CoPd8 [I4/mmm] by r2SCAN meta-GGA => a-axis lattice constant 8.243 angstrom, cell parameter along the c axis 3.879 angstrom